Calculated properties

| crystal | space group | case | method | remark | isotropic ⁶⁹Ga hyperfine coupling a [MHz] | axial ⁶⁹Ga hyperfine coupling b (A∥ = a + 2b) [MHz] |
|---|---|---|---|---|---|---|
| beta-Ga2O3 | - | pair made of a substitutional Be impurity at the Ga site and a substitutional Ti impurity at the Ga site, charge +1, spin 1/2, on the Ga site with 4 O at a mean 1.84 Å and the Ga site with 6 O at a mean 2.00 Å, about Cs symmetry, nucleus: Ga with 6 O at 1.91 to 2.10 Å, 2.1 Å from the atom with the most spin, mean of 2 alike | PBEsol on HSE06 geometries | the isotropic part lacks core polarization | -51.1 | -0.88 |
| wurtzite GaN | P6_3mc | pair made of a substitutional Ca impurity at the Ga site and a substitutional S impurity at the N site, charge +1, spin 1/2, about Cs symmetry, nucleus: Ga with 4 N at 1.90 to 2.02 Å, 2.02 Å from the atom with the most spin | r²SCAN on HSE06 geometries | the isotropic part lacks core polarization; in a test radical the isotropic part was over 25% off the all-electron value | -63.0 | -2.26 |